DFT results

[r2SCAN+rVV10] C22H24O4S2 (space group P-1): NN C–H separation = 1.08 angstrom, NN C–O separation = 1.22 angstrom, NN C–C separation = 1.35 angstrom, NN C–S separation = 1.80 angstrom
[r2SCAN+rVV10] Rb2TiI4Cl2 (space group C2/m): NN Ti–Cl separation = 2.31 angstrom, NN Ti–I separation = 2.78 angstrom, NN Rb–Cl separation = 3.45 angstrom
[DFT (r2SCAN)] Ag2Zn3Ga2 (space group C2/m): NN Zn–Zn separation = 2.65 angstrom, NN Ag–Ga separation = 2.68 angstrom
[DFT (r2SCAN)] La2PtCuAs2O2 (space group P-4m2): NN La–O separation = 2.40 angstrom, NN Cu–As separation = 2.46 angstrom, NN Pt–As separation = 2.46 angstrom
[DFT (r2SCAN)] BaNi2Ga (space group P63/mmc): NN Ni–Ga separation = 2.43 angstrom, NN Ba–Ni separation = 2.99 angstrom
[r2SCAN+U] Ra2MnB6O12 (space group R-3): NN B–O separation = 1.32 angstrom, NN Mn–O separation = 2.22 angstrom, NN Ra–O separation = 2.84 angstrom
[DFT (r2SCAN)] U2OsAl3 (space group P63/mmc): NN Al–Al separation = 2.65 angstrom, NN Os–Al separation = 2.68 angstrom, NN U–Al separation = 3.09 angstrom
[DFT (r2SCAN)] V3Mo3Al2 (space group R32): NN V–Mo separation = 2.43 angstrom, NN V–Al separation = 2.71 angstrom
[DFT (r2SCAN)] Hf3Pd2CuAl3 (space group P-62m): NN Cu–Al separation = 2.49 angstrom, NN Pd–Al separation = 2.70 angstrom, NN Hf–Pd separation = 2.79 angstrom
[r2SCAN+rVV10] CaYSb (space group I4/mmm): NN Y–Sb separation = 3.07 angstrom, NN Ca–Ca separation = 3.19 angstrom
[DFT (r2SCAN)] Re3HS4 (space group C2/m): NN Re–H separation = 1.79 angstrom, NN Re–S separation = 2.39 angstrom
[r2SCAN+rVV10] C9H11AlN2 (space group C2/m): NN H–C separation = 1.08 angstrom, NN N–C separation = 1.33 angstrom, NN C–C separation = 1.38 angstrom, NN N–Al separation = 1.91 angstrom
[DFT (r2SCAN)] Ba2Cu2Ga (space group Immm): NN Cu–Cu separation = 2.41 angstrom, NN Cu–Ga separation = 2.51 angstrom, NN Ba–Cu separation = 3.43 angstrom
[DFT (r2SCAN)] ThV2Al20 (space group Fd-3m): NN V–Al separation = 2.56 angstrom, NN Al–Al separation = 2.71 angstrom, NN Th–Al separation = 3.13 angstrom
[DFT (r2SCAN)] Ba3Ga4Sn4 (space group Immm): NN Ga–Ga separation = 2.43 angstrom, NN Ga–Sn separation = 2.69 angstrom, NN Ba–Sn separation = 3.60 angstrom
[DFT (r2SCAN)] Ca3Sn2N2 (space group P21/m): NN Sn–N separation = 2.11 angstrom, NN Ca–N separation = 2.33 angstrom, NN Sn–Sn separation = 2.75 angstrom
[DFT (r2SCAN)] Li2U3V2O15 (space group I41/amd): NN V–O separation = 1.70 angstrom, NN U–O separation = 1.80 angstrom, NN Li–O separation = 1.88 angstrom
[DFT (r2SCAN)] LaRh2Ga3 (space group P6/mmm): NN Rh–Ga separation = 2.60 angstrom, NN La–Rh separation = 3.17 angstrom
[DFT (r2SCAN)] SrY5Zn6 (space group Cmmm): NN Y–Zn separation = 3.01 angstrom, NN Sr–Zn separation = 3.21 angstrom
[r2SCAN+rVV10] C15H13ClO5 (space group P-1): NN C–H separation = 1.08 angstrom, NN C–O separation = 1.21 angstrom, NN C–C separation = 1.37 angstrom, NN C–Cl separation = 1.71 angstrom
[r2SCAN+U] Na2AlCrO4 (space group P2/m): NN Al–O separation = 1.93 angstrom, NN Cr–O separation = 2.00 angstrom, NN Na–O separation = 2.31 angstrom
[DFT (r2SCAN)] Rb2ZnCl2F2 (space group I4/mmm): NN Zn–F separation = 2.23 angstrom, NN Zn–Cl separation = 2.33 angstrom, NN Rb–F separation = 2.92 angstrom
[r2SCAN+rVV10] C7H5Cl2O2Re (space group P21/m): NN H–C separation = 1.08 angstrom, NN C–O separation = 1.15 angstrom, NN Re–C separation = 1.91 angstrom, NN Re–Cl separation = 2.45 angstrom
[DFT (r2SCAN)] gadolinium scandate (GdScO3) (space group R-3): NN Sc–O separation = 2.09 angstrom, NN Gd–O separation = 2.24 angstrom
[DFT (r2SCAN)] Sr2MgPt2In3 (space group Cm): NN Mg–Pt separation = 2.75 angstrom, NN Pt–In separation = 2.77 angstrom, NN Sr–Pt separation = 3.06 angstrom
[DFT (r2SCAN)] NaOsO4 (space group I41/a): NN Os–O separation = 1.74 angstrom, NN Na–O separation = 2.44 angstrom
[DFT (r2SCAN)] Sr6Pd3Au (space group P21/m): NN Pd–Pd separation = 2.83 angstrom, NN Pd–Au separation = 2.91 angstrom, NN Sr–Pd separation = 3.00 angstrom
[DFT (r2SCAN)] NaBa2PuO6 (space group Fm-3m): NN Pu–O separation = 1.99 angstrom, NN Na–O separation = 2.27 angstrom, NN Ba–O separation = 3.02 angstrom
[DFT (r2SCAN)] HfIr4Al3 (space group P4/mmm): NN Ir–Al separation = 2.61 angstrom, NN Hf–Ir separation = 2.74 angstrom
[r2SCAN+rVV10] Pm2GeI2 (space group P-3m1): NN Pm–Ge separation = 2.97 angstrom, NN Pm–I separation = 3.22 angstrom
[DFT (r2SCAN)] Fe2Pd8Cu (space group C2/m): NN Fe–Pd separation = 2.59 angstrom, NN Pd–Cu separation = 2.63 angstrom
[DFT (r2SCAN)] CuP2TeO8 (space group P21/m): NN P–O separation = 1.50 angstrom, NN Cu–O separation = 1.87 angstrom, NN Te–O separation = 1.90 angstrom